- O vacancy with added NH near the interface of monoclinic HfO2(001) on amorphous SiO2, d_int = 6.2 Å (in a-SiO2, from interface #1): HSE (remark: one site in one model; this method missed its lab check) isotropic HFCC (14N) of the atom with the largest spin population, charge state +1 30.9 MHz
- lone Al adatom on 1.5% biaxially compressed Ti(0001): GGA-PBEsol (remark: the program warned about an electronic state) nearest-neighbor Ti distance at the saddle point of the minimum-barrier hop 2.45 angstrom, saddle-point height over the outermost atom of the clean surface, lowest-energy hopping path 1.94 angstrom, adatom spin moment magnitude (Hirshfeld) at the lowest-barrier hopping saddle point 0.01 Bohr magnetons
- clean Co(0001), Cl atom (bonded to 3 Co of the surface) of reacted WOCl4 (split into Cl3OW (on Co) and Cl (on Co)), coverage 1.19 × 10¹⁴ cm⁻²: r²SCAN+rVV10 (remark: other products may be lower) minimum adsorbate–substrate bond length d(Cl–Co) 2.31 angstrom, length of the longest bond from chlorine to surface cobalt 2.36 angstrom, Δz above the uppermost heavy atom of the adsorbate-free surface 1.9 angstrom
- one Ru atom filling a single Si vacancy 2.6 Å beneath the Si/Ti-terminated (0001) facet of Ti5Si3: BEEF-vdW on rescaled rev-vdW-DF2 geometries (remark: the same calculation in rev-vdW-DF2 missed its lab check on pure metals; run without spin, though it may be magnetic) formation energy of substitutional Ru on the Si site (referenced to the elemental solids) 1.32 eV
- BN (F-43m), B on N's site, charge +1, spin 1/2, about Cs symmetry, nucleus: B with 4 N at 1.55 to 1.59 Å, 3.85 Å from the atom with the most spin: r²SCAN on HSE06 geometries (remark: the ground state is unsure) nuclear quadrupole coupling constant of ¹¹B 0.53 MHz, Voronoi atomic spin population ρ 0.015 electrons
- exchange reaction WH3(O)Cl(g) + AlH3(g) → WH4(O)(g) + AlH2Cl(g): ωB97X-D3(BJ) W–H internuclear separation for the new bond in the first-listed product 1.78 angstrom, BO_Mayer(W–H) of the new bond in product 1 0.95, Hirshfeld stockholder charge on the first product's tungsten atom 0.59 e, r(Al–Cl) for the bond formed in the second product 2.10 angstrom, second-product Mayer bond order for the newly created Al–Cl bond 1.18, Hirshfeld charge of the aluminum atom in the second product 0.52 e
- AlH2* on Al-terminated Ni2Al3(10-11): optB88-vdW//rev-vdW-DF2 (remark: the same calculation in rev-vdW-DF2 missed its lab check) E_f relative to Al(s) and H2(g) -0.66 eV
- diamond cubic Si (Fd-3m), B on Si's site next to interstitial Fe, net spin 4 μB at charge +1 and 3 μB at charge 0: HSE (remark: such values missed their lab check) relaxation energy in charge state +1, from the equilibrium geometry of charge state 0 0.09 eV, HR factor, q = +1, starting at the q = 0 geometry 3.8, ħω_eff, charge state q = +1, along the +1/0 configuration coordinate 25 meV, relaxation energy in charge state 0, from the equilibrium geometry of charge state +1 0.10 eV, HR factor, q = 0, starting at the q = +1 geometry 3.9, ħω_eff, charge state q = 0, along the +1/0 configuration coordinate 26 meV
- bare NiAl(110), ordered monolayer of the thiol C7H8S (R-SH → RS* + ½ H2, R = benzyl): optB88-vdW on rev-vdW-DF2 geometries (remark: not checked against measurements; a small difference, which magnifies errors) reaction energy per additional molecule as coverage goes from 3.46 to 4.33 nm⁻² (negative if favourable) -1.7 eV
- reaction HI* → H* + I* on Ni-terminated δ-Ni2Si(100) (axes b < a < c) precovered with 6.7 I per nm², slab area 1.05 × 10⁻¹⁴ cm² per cell: optB88-vdW//rev-vdW-DF2 (remark: the same calculation in rev-vdW-DF2 missed its lab check on clean surfaces' barriers; the barrier may be too high, as the path starts above the reactants' lowest state; any barrier to entering the layer is left out; the saddle is mainly another motion than the bond's breaking) transition-state energy referenced to the vapor-phase reactant -0.34 eV
- amorphous Cu50Ta50 with one Ta atom replaced by V, averaged over sites: r²SCAN (remark: not checked against measurements; a learned potential made the glass; only 2 sites gave a value; sites were chosen for an easy hop of the host's atom) impurity–vacancy binding energy with a neighboring V_Ta (positive values mean attraction) -0.19 eV, Em into a neighbouring V_Ta 0.40 eV
- hexagonal rhenium (Re) (P6_3/mmc), unsupported nanowire of diameter 0.64 nm with its axis along [2-1-10], made, 6 atoms per unit cell, T = 300 K, transport along the wire axis: PBEsol + non-self-consistent spin-orbit coupling on rescaled r²SCAN geometries (remark: not checked against measurements) ballistic conductance 5.60 G₀, ballistic conductance per unit cross-sectional area 1.37 ×10¹⁵ S/m², bulk-normalized ballistic conductance per area 1.41, σ/σ_bulk in the constant relaxation time approximation with τ = τ_bulk 1.29